Simulation summary

the gas-phase oxidative addition RhH(CO)3 + Si2H6 → RhH(SiH3)2(CO)3 by transition-state theory with Eckart tunneling on r2SCAN-D4//ωB97X-D3(BJ) (remark: the same calculation in ωB97M-V missed its lab check on rates; may be far slower at low pressure) -> log₁₀[k∞(100 °C)/(cm³ molec⁻¹ s⁻¹)] -15.9, log₁₀[k∞(200 °C)/(cm³ molec⁻¹ s⁻¹)] -15.6, log₁₀[k∞(300 °C)/(cm³ molec⁻¹ s⁻¹)] -15.4, log₁₀[k∞(400 °C)/(cm³ molec⁻¹ s⁻¹)] -15.2
gas-phase oxygen transfer Cu(acac) + N2O → CuO(acac) + N2, acac: acetylacetonate by transition-state theory with Eckart tunneling on PBE0-D3(BJ)//ωB97X-D3(BJ) (remark: the same calculation in ωB97M-V missed its lab check on rates; needs a change of spin, so may be far slower; a path in another spin may be far faster; a far lower saddle may exist) -> log10(k∞/cm³ molecule⁻¹ s⁻¹) at 100 °C on the triplet surface -28.0, log10(k∞/cm³ molecule⁻¹ s⁻¹) at 200 °C on the triplet surface -24.9, log10(k∞/cm³ molecule⁻¹ s⁻¹) at 300 °C on the triplet surface -22.8, log10(k∞/cm³ molecule⁻¹ s⁻¹) at 400 °C on the triplet surface -21.4
the gas-phase abstraction Co(EtCp)2 + CH3 → Co(cyclo[C(CHCH3)CHCHCHCH])(EtCp) + CH4 by transition-state theory with Eckart tunneling on PW6B95-D3(BJ)//ωB97X-D3(BJ) (remark: not checked against measurements) -> log₁₀[k∞(100 °C)/(cm³ molec⁻¹ s⁻¹)] -15.3, log₁₀[k∞(200 °C)/(cm³ molec⁻¹ s⁻¹)] -14.9, log₁₀[k∞(300 °C)/(cm³ molec⁻¹ s⁻¹)] -14.5, log₁₀[k∞(400 °C)/(cm³ molec⁻¹ s⁻¹)] -14.3
the gas-phase abstraction Mo((CH3)3CN)2Cl2 + OH → Mo(CH3C(CH2)(CH3)N)((CH3)3CN)Cl2 + H2O by transition-state theory with Eckart tunneling on r2SCAN-D4//ωB97X-D3(BJ) (remark: not checked against measurements) -> log₁₀[k∞(100 °C)/(cm³ molec⁻¹ s⁻¹)] -9.5, log₁₀[k∞(200 °C)/(cm³ molec⁻¹ s⁻¹)] -10.0, log₁₀[k∞(300 °C)/(cm³ molec⁻¹ s⁻¹)] -10.4, log₁₀[k∞(400 °C)/(cm³ molec⁻¹ s⁻¹)] -10.8
the gas-phase protolysis Ti(OH)3Br + H2O → Ti(OH)4 + HBr by transition-state theory with Eckart tunneling on r2SCAN-D4//ωB97X-D3(BJ) (remark: the same calculation in ωB97M-V missed its lab check on rates) -> log₁₀[k∞(100 °C)/(cm³ molec⁻¹ s⁻¹)] -14.9, log₁₀[k∞(200 °C)/(cm³ molec⁻¹ s⁻¹)] -14.6, log₁₀[k∞(300 °C)/(cm³ molec⁻¹ s⁻¹)] -14.4, log₁₀[k∞(400 °C)/(cm³ molec⁻¹ s⁻¹)] -14.3
gas-phase protolysis ScCp3 + N2H4 → Sc(NH2NH)Cp2 + CpH by transition-state theory with Eckart tunneling on PBE0-D3(BJ)//ωB97X-D3(BJ) (remark: the same calculation in ωB97M-V missed its lab check on rates) -> log₁₀[k∞(100 °C)/(cm³ molec⁻¹ s⁻¹)] -13.7, log₁₀[k∞(200 °C)/(cm³ molec⁻¹ s⁻¹)] -13.9, log₁₀[k∞(300 °C)/(cm³ molec⁻¹ s⁻¹)] -14.0, log₁₀[k∞(400 °C)/(cm³ molec⁻¹ s⁻¹)] -14.1
the gas-phase ligand exchange TiHF3 + SiH4 → TiH2F2 + SiH3F by transition-state theory with Eckart tunneling on PBE0-D3(BJ)//ωB97X-D3(BJ) (remark: not checked against measurements) -> log₁₀[k∞(100 °C)/(cm³ molec⁻¹ s⁻¹)] -25.0, log₁₀[k∞(200 °C)/(cm³ molec⁻¹ s⁻¹)] -22.4, log₁₀[k∞(300 °C)/(cm³ molec⁻¹ s⁻¹)] -20.7, log₁₀[k∞(400 °C)/(cm³ molec⁻¹ s⁻¹)] -19.5
the gas-phase protolysis Ru(Me-amd)2(CO)2 + HN(CH3)2 → Ru(N(CH3)2)(Me-amd)(CO)2 + HMe-amd, HMe-amd: N,N'-dimethylacetamidine, Me-amd: N,N'-dimethylacetamidinate by transition-state theory with Eckart tunneling on PBE0-D3(BJ)//ωB97X-D3(BJ) (ωB97X-V for some structures) (remark: the same calculation in ωB97M-V missed its lab check on rates; in ωB97M-V at 300 °C it's limited by the products' separation, so only an upper bound; overstated, as the saddle lies below the reactants) -> log₁₀[k∞(100 °C)/(cm³ molec⁻¹ s⁻¹)] -23.5, log₁₀[k∞(200 °C)/(cm³ molec⁻¹ s⁻¹)] -20.1, log₁₀[k∞(300 °C)/(cm³ molec⁻¹ s⁻¹)] -17.9, log₁₀[k∞(400 °C)/(cm³ molec⁻¹ s⁻¹)] -16.3
abstraction reaction PtCl₂(CO)₂ + GeH₃ → PtCl(CO)₂ + GeH₃Cl in the gas phase by transition-state theory with Eckart tunneling on r2SCAN-D4//ωB97X-D3(BJ) (remark: not checked against measurements; overstated, as the saddle lies below the reactants; strong spin-orbit coupling is left out) -> log₁₀[k∞(100 °C)/(cm³ molec⁻¹ s⁻¹)] -9.9, log₁₀[k∞(200 °C)/(cm³ molec⁻¹ s⁻¹)] -10.5, log₁₀[k∞(300 °C)/(cm³ molec⁻¹ s⁻¹)] -11.0, log₁₀[k∞(400 °C)/(cm³ molec⁻¹ s⁻¹)] -11.3
gas-phase conversion of SiHCl₂OCH₃ to SiHCl(OCH₃)₂ via protonolysis by CH₃OH with release of HCl by transition-state theory with Eckart tunneling on PW6B95-D3(BJ)//ωB97X-D3(BJ) (remark: the same calculation in ωB97M-V missed its lab check on rates; part of the path wasn't followed, so the barrier may be higher) -> log₁₀[k∞(100 °C)/(cm³ molec⁻¹ s⁻¹)] -21.9, log₁₀[k∞(200 °C)/(cm³ molec⁻¹ s⁻¹)] -20.4, log₁₀[k∞(300 °C)/(cm³ molec⁻¹ s⁻¹)] -19.4, log₁₀[k∞(400 °C)/(cm³ molec⁻¹ s⁻¹)] -18.6
silylation Pt(acac)2 + SiH₂Cl₂ → Pt(SiHCl₂)(acac) + acacH in the gas phase, Hacac: acetylacetone (enol), acac: acetylacetonate by transition-state theory with Eckart tunneling on PBE0-D3(BJ)//ωB97X-D3(BJ) (remark: not checked against measurements) -> log₁₀[k∞(100 °C)/(cm³ molec⁻¹ s⁻¹)] -27.5, log₁₀[k∞(200 °C)/(cm³ molec⁻¹ s⁻¹)] -24.7, log₁₀[k∞(300 °C)/(cm³ molec⁻¹ s⁻¹)] -22.9, log₁₀[k∞(400 °C)/(cm³ molec⁻¹ s⁻¹)] -21.5
gas-phase conversion of SiCl(CH₃)₃ to SiCl(CH₃)₂(OCH₂CH₃) via protonolysis by CH₃CH₂OH with release of CH₄ by transition-state theory with Eckart tunneling on CCSD(T)//ωB97X-D3(BJ) (remark: the same calculation in ωB97M-V missed its lab check on rates) -> log₁₀[k∞(100 °C)/(cm³ molec⁻¹ s⁻¹)] -37.3, log₁₀[k∞(200 °C)/(cm³ molec⁻¹ s⁻¹)] -32.6, log₁₀[k∞(300 °C)/(cm³ molec⁻¹ s⁻¹)] -29.6, log₁₀[k∞(400 °C)/(cm³ molec⁻¹ s⁻¹)] -27.4